{"formula": "amorphous SiBCN with 8% H (modelled as Si28B24N54C8H10)", "case": "reaction Si-C + HBr → Si-Br + H-C of one molecule with one Si-C bond, at one 1.77 Å bond picked for a low product, with the attacked Si bonded to 2 N and 1 C, and the leaving C to 1 B and 2 Si at angles of 110° and 117° to the bond", "xc": "PBE0-D3(BJ) on r2SCAN+rVV10 geometries", "remark": "the glass is a bond-switching model; this glass's gap and easiest reactions may be those of defects; the molecule splits at another bond first; the attacked bond doesn't fully break", "calculated Eg (supercell, Γ, product state) [eV]": 3.93}
{"formula": "underdense amorphous InGaZnO4 of density 5.53 g/cm³", "case": "Ga atom (bonded to 4 O; 3.69 Å from the defect) at interstitial H (charge -1; as H on metal; nearest metals In at 1.7 Å, Ga at 2.9 Å, In at 2.9 Å, Ga at 3.4 Å and Ga at 3.5 Å)", "xc": "DFT-r2SCAN", "remark": "not checked against measurements; a learned potential made the glass; usually not the lowest form at this charge; includes a lasting rearrangement of the glass; without the cell's charged background, about 0.2 eV higher per unit of positive charge; with the core hole its sign may differ", "initial-state chemical shift of the Ga 1s binding energy from its mean in the defect-free film [eV]": -0.13, "Ga 1s binding energy shift without final-state effects, relative to the same atom in the absence of the defect [eV]": 0.06}
{"formula": "Co at the Σ13 (510)[001] STGB in fcc Cu", "case": "on a Cu site at a distance of 3.5 Å from the grain boundary plane, 1 solute atom per 0.98 nm² of boundary", "xc": "DFT-r2SCAN", "remark": "this method missed its lab check", "impurity segregation energy with respect to the substitutional position in bulk Cu (negative = attractive) [eV]": 0.01}
{"formula": "dissociation of adsorbed O2 into 2 adsorbed O atoms on Rh(111) at a Cl precoverage of 4.0 nm⁻²", "case": "simulation cell of 1.01 nm² in the surface plane", "xc": "harmonic transition-state theory on RPBE//rev-vdW-DF2", "remark": "any barrier to entering the layer is left out", "log₁₀ of the reaction probability per gas-surface collision at 300 °C, without blocking by the layer": -0.2}
{"formula": "hydroxylated monoclinic ZrO2(-111), with 4.5 bridging OH per nm²", "case": "reaction O-[C6H11]* + Ru(EtCp)2 → O-Ru(EtCp)* + [C6H11]EtCp (Ru(EtCp)2 = bis(ethylcyclopentadienyl)ruthenium) at a full inhibitor layer of 3-hexyne (bound by hexyne + H* → C6H11*; 3.0 per nm²), less one molecule per cell,, 1.33 nm² cell, gas at 10 Pa", "xc": "transition-state theory on r2SCAN+rVV10", "remark": "not checked against measurements; from a constrained structure, not a true saddle; the reference layer relaxed to a lower form; with estimated vibrations", "log10 of the prefactor of the reaction from the adsorbed state in s⁻¹ at 250 °C": 12.5, "log10 k_fwd (k_fwd in s⁻¹, adsorbed reactant) at 250 °C": -19.6}
{"formula": "pristine NiSi(010) in the Pnma setting with b as the smallest lattice parameter", "case": "surface Si atom (bonded to 4 Ni and Si, and to S of the adsorbate; 0.1 Å above the adsorbate-free surface's top heavy atom) beside reacted H2S (split into SH (on Si) and H (on Si)), surface coverage 0.89 nm⁻²", "xc": "PBEsol ΔSCF on r2SCAN+rVV10 geometries", "remark": "its lab check passed, but had no case like this; the thin slab distorts; the surface is metastable, as it has a lower form; other products may be lower", "Si 2p3/2 core-level binding energy relative to EF (calibrated against one experimental peak) [eV]": 99.74, "XPS chemical shift of Si 2p3/2 from the substrate component [eV]": -0.03}
{"formula": "AlH3–N(CH3)3 bond cleavage in adsorbed AlH3(N(CH3)3), leaving AlH3* and N(CH3)3*, on the Al/Sc-terminated (111) surface of Al3Sc", "xc": "harmonic transition-state theory on RPBE//rev-vdW-DF2", "remark": "it probably has a faster way to split", "200 °C forward rate constant, log10(k/s⁻¹)": 8.5, "300 °C forward rate constant, log10(k/s⁻¹)": 9.4, "400 °C forward rate constant, log10(k/s⁻¹)": 10.0, "log10(k_rev/s⁻¹) at 300 °C, per site at unit coverages": 9.8, "log10 of the reaction probability per gas-surface collision at 300 °C": -2.1}
{"formula": "Y_Pd point defect in a free-standing Cairo-pentagonal PdSe2 monolayer", "xc": "r2SCAN+rVV10", "remark": "not checked against measurements", "formation energy when neutral (from hcp Y and fcc Pd) [eV]": -2.17}
{"formula": "Ru(0001) with a quarter monolayer of atomic oxygen adsorbed at hcp hollows in a (2×2) arrangement", "case": "surface Ru atom (bonded to 2 H and 9 Ru; 1.2 Å below the adsorbate-free surface's top heavy atom) beside intact adsorbed H2, surface coverage 0.99 nm⁻²", "xc": "r2SCAN ΔSCF on r2SCAN+rVV10 geometries", "remark": "partly dissociated, with a bond stretched by over 18%", "Ru 3d5/2 core-level binding energy relative to EF (calibrated against one experimental peak) [eV]": 279.67, "XPS chemical shift of Ru 3d5/2 from the substrate component [eV]": -0.33, "Ru 3d5/2 XPS shift due to initial-state effects, measured from the substrate's own peak [eV]": -0.40, "Ru 3d5/2 XPS shift due to final-state effects, measured from the substrate's own peak [eV]": 0.07}
{"formula": "gas-phase reaction Mo2Cl10 → 2 MoCl5", "xc": "r2SCAN+rVV10//PBE0-D3(BJ)", "remark": "not checked against measurements; a ground state's spin is unsure", "enthalpy change of dissociation at 298 K [kJ mol⁻¹]": 57.9}
{"formula": "amorphous Si3N4 with 4.3 F and 4.3 NH per nm²", "case": "etch step (*N)3SiF + HF(g) → (*N)2SiF2 + *NH (HF breaking the Si-N back bond), at the Si that starts bonded to F at 1.58, N at 1.73, N at 1.77 and N at 1.80 Å, whose 1.80 Å bond breaks, 1.16 nm² cell", "xc": "r2SCAN+rVV10", "remark": "not checked against measurements; one patch of a glass that a learned potential made; one site of one small amorphous model; the surface is metastable, as it has a lower form", "initial-state adsorption energy Ead (negative for binding) [eV]": -0.50}
{"formula": "Yb-doped m-Hf0.5Zr0.5O2 (P21/c), 6.25 cat% Yb, with 1.56% compensating O vacancies", "case": "zero stress, one Hf15Zr15Yb2O63 special quasirandom structure (SQS)", "xc": "r2SCAN+rVV10", "lattice parameter β of the monoclinic cell [°]": 99.1, "cell volume normalised by the number of cation sites [Å3]": 34.94}